Computed values

crystal	symmetry	case	method	remark	result	experimental value
trigonal Co1 Sn2 Y6	No. 157	neutral Y antisite on the Sn site, 27-atom cell, chemical potentials of the pure elements	OFR2	doubtful: it includes the strain energy of another functional's geometry	E_f 2.24 eV	-
A15 Nb3Si	Pm-3n	Mo substituting for Si, 1 in 8	HSEsol	-	density of electronic states g(E) within roughly 0.4 eV on either side of the Fermi level 0.725 states/eV per atom	-
La2Y6Ag3Au	I4mm	-	GGA-PBEsol	-	transverse elastic wave velocity in the polycrystal 1.958 km/s; elastic-constant Debye temperature T_D 218.8 K	-
trigonal As2 Bi4 Se3	No. 164	Ge substitutional on As, 1 of 8 replaced	HSE06+D3(BJ)	doubtful: it includes the strain energy of another functional's geometry	energy of substitution 1.20 eV	-
tetragonal Ca1 Ge2 Mn1 Pd1 (100)	No. 119	4.1 Å thick film	GGA-PBEsol	-	surface energy 1.28 J m-2	-
monoclinic Cd3 S3 Te1 Zn1 (010)	No. 8	8.3 Å thick film	HSE	-	VBM depth below vacuum 6.37 eV	-
Zr2CoNi3Ge3	Amm2	-	r²SCAN	-	density of electronic states g(E) within roughly 0.4 eV on either side of the Fermi level 0.632 states/eV per atom	-
tetragonal Hf1 N5 Ti1 Zr3	No. 107	O substitutional on N (next to 1 Hf, 1 Ti and 4 Zr), 20% O doping	vdW-DF-cx	-	density of electronic states g(E) within roughly 0.4 eV on either side of the Fermi level 0.378 states/eV per atom	-
monoclinic As1 Ir1 Sb1 (010)	No. 14	9.5 Å thick film	HSE	-	calculated bandgap energy 0.00 eV	bulk As1 Ir1 Sb1 (phase not stated): band gap = 0.4 eV (ceramic, thermal gap, approximate, from data up to 800 K, resistivity vs temperature)
monoclinic Cu3 Se2 Tl1 (110)	No. 12	11.1 Å thick film	r²SCAN	-	VBM depth below vacuum 4.48 eV	-
orthorhombic Al1 O4 V1 (110)	No. 63	13.6 Å thick film	r2SCAN-L	-	electron affinity 6.31 eV	-
A15 Ti3Ir	Pm-3n	Zr substituting for Ir, 1 in 8	HSE	-	energy of substitution 3.62 eV	-
trigonal Bi1 Cd1 Cl6 K1	No. 149	-	HSE12s	-	calculated lowest direct bandgap 4.990 eV	-
PuH3	P-3m1	-	r²SCAN	-	density of electronic states g(E) within roughly 0.4 eV on either side of the Fermi level 0.261 states/eV per atom; maximum spin magnetic moment on a single atom 4.862 μ_B	-
tetragonal ordered Ge0.875Si0.125	No. 115	neutral Ge vacancy (site 1 of 4), 32-atom cell, Si-rich growth conditions	PET-OMAD-S (machine-learned potential)	-	E_f 2.56 eV	-
AgSbSe3	C2/m	-	GGA-PBEsol	-	ΔH_f -0.11 eV atom⁻¹	-
tetragonal In6 Pd1	No. 123	-	HSE	-	density of electronic states g(E) within roughly 0.4 eV on either side of the Fermi level 0.401 states/eV per atom	-
tetragonal Cr1 V5 W4 (110)	No. 123	4.3 Å thick film	r²SCAN	-	surface energy 3.16 J m-2	-
orthorhombic Ag3 W5	No. 71	-	MS1	doubtful: it includes the strain energy of another functional's geometry	ΔH_f 0.63 eV atom⁻¹	-
rhombohedral Hg1 S1 Se1 Zn1	No. 160	neutral Zn vacancy, 28-atom cell, chemical potentials of the pure elements	SevenNet-l3i5 (machine-learned potential)	-	E_f 1.99 eV	-
tetragonal Al2 Ga1 In1 N4	No. 112	Mg substitutional on In, 1 of 4 replaced	PBEsol+D3(BJ)	doubtful: the moment doesn't fit the electron count, so bands are partly filled on this k-mesh	net spin magnetic moment per cell 0.885 μ_B; maximum spin magnetic moment on a single atom 0.121 μ_B	-
CaLaZn	I4mm	(100) surface, 3.6 Å film	r2SCAN+SOC	doubtful	density of electronic states g(E) within roughly 0.2 eV on either side of the Fermi level 1.257 states/eV per atom	-
rhombohedral Al4 Cu1 Ni2 (11-20)	No. 166	8.1 Å thick film	rMS-RPBEl	doubtful: it includes the strain energy of another functional's geometry	surface energy 1.56 J m-2	-
4H-SnS2	-	Be substitutional on Sn, 1 of 8 replaced	DFT-LDA	doubtful: it includes the strain energy of another functional's geometry	energy of substitution 0.43 eV	-